Simulation summary

## Pd$_{3}$Au (space group I4/mmm), (100) slab, 9.8 Å thick layer
r2SCAN meta-GGA results
surface energy: 1.62 J/m²

## LaIrAs2 (space group R-3m), (11-20) surface, 6.1 Å film
r2SCAN meta-GGA results
surface energy: 1.22 J/m²

## HfPdSi (space group P-62m), (10-10) surface, 18.9 Å film
HSE06 hybrid DFT results
remark: doubtful: it includes the strain energy of another functional's geometry
surface energy: 2.04 J/m²

## YbZnSn (space group P6$_{3}$mc), (10$\bar{1}$0) slab, 8.0 Å thick layer
HSE06 hybrid DFT results
remark: doubtful: it includes the strain energy of another functional's geometry
surface energy: 1.23 J/m²

## CaNi2Ga2 (space group P4/nmm), (100) surface, 8.2 Å film
r2SCAN meta-GGA results
surface energy: 1.24 J/m²

## CuAlSe2 (space group P42/m), (101) surface, 4.2 Å film
r2SCAN meta-GGA results
surface energy: 0.41 J/m²

## CoNi (space group P-6m2), (11-20) surface, 6.1 Å film
DFT-LDA results
remark: doubtful: it includes the strain energy of another functional's geometry
surface energy: 3.12 J/m²

## RbVCl$_{6}$ (space group C2/m), (010) slab, 13.8 Å thick layer
DFT (PBEsol) results
surface energy: 0.04 J/m²

## strontium palladium copper germanide SrPdCuGe₂ (space group I-4m2), (100)-oriented surface, film thickness 6.5 Å
HSE06 hybrid DFT results
remark: doubtful: it includes the strain energy of another functional's geometry
surface energy: 1.01 J/m²

## Ca$_{2}$MgWN$_{4}$ (space group Pmn2$_{1}$), (110) slab, 9.5 Å thick layer
HSE06 hybrid DFT results
surface energy: 0.78 J/m²

## PtNi2Ga (space group I-4m2), (100) surface, 5.6 Å film
HISS results
remark: doubtful: it includes the strain energy of another functional's geometry
surface energy: 1.97 J/m²

## Ti$_{3}$Fe$_{2}$Al (space group P4/mmm), (101) slab, 8.3 Å thick layer
DFT (PBEsol) results
surface energy: 2.51 J/m²

## Mg$_{4}$Au$_{3}$As (space group R$\bar{3}$m), (10$\bar{1}$0) slab, 6.7 Å thick layer
r2SCAN meta-GGA results
remark: doubtful: it includes the strain energy of another functional's geometry
surface energy: 0.80 J/m²

## Ta$_{2}$Pt (space group I4/mcm), (101) slab, 12.0 Å thick layer
EAM (force field) results
surface energy: 2.04 J/m²

## PdAg$_{3}$ (space group P6$_{3}$/mmc), (0001) slab, 11.6 Å thick layer
HSE06 hybrid DFT results
remark: doubtful: it includes the strain energy of another functional's geometry
surface energy: 0.85 J/m²

## SrTiO$_{3}$ (space group R$\bar{3}$), (11$\bar{2}$0) slab, 10.7 Å thick layer
DFT (PBEsol) results
surface energy: 0.61 J/m²

## Y$_{2}$Rh$_{2}$Zn (space group C2/c), (010) slab, 10.6 Å thick layer
r2SCAN+SOC results
remark: doubtful: it includes the strain energy of another functional's geometry
surface energy: 1.48 J/m²

## K$_{3}$H$_{2}$F (space group Immm), (100) slab, 7.7 Å thick layer
DFT (PBEsol) results
surface energy: 0.34 J/m²

## SnGeTe$_{3}$ (space group Ima2), (010) slab, 18.9 Å thick layer
HSE06 hybrid DFT results
remark: doubtful: it includes the strain energy of another functional's geometry
surface energy: 0.08 J/m²

## Zr$_{4}$ZnInC$_{2}$ (space group P$\bar{6}$m2), (11$\bar{2}$0) slab, 5.0 Å thick layer
DFT (PBEsol) results
surface energy: 2.06 J/m²

## CdGa$_{4}$Bi$_{4}$S (space group R3m), (010) slab, 4.4 Å thick layer
r2SCAN+D4 results
surface energy: 0.39 J/m²

## SnHgS$_{2}$ (space group P$\bar{3}$m1), (10$\bar{1}$0) slab, 12.6 Å thick layer
AM05 results
remark: doubtful: it includes the strain energy of another functional's geometry
surface energy: 0.24 J/m²

## Mg$_{2}$In$_{3}$ (space group R$\bar{3}$m), (0001) slab, 12.2 Å thick layer
DFT (PBEsol) results
surface energy: 0.58 J/m²

## Y2Au2Sn (space group P42/mnm), (101) surface, 10.7 Å film
HSE03 results
remark: doubtful: it includes the strain energy of another functional's geometry
surface energy: 1.00 J/m²